First-principles data

Task: estimate the r²SCAN result for intermetallic Cu3Au8In2 (Cmmm, orthorhombic).
Answer: calculated E_g 0.00 eV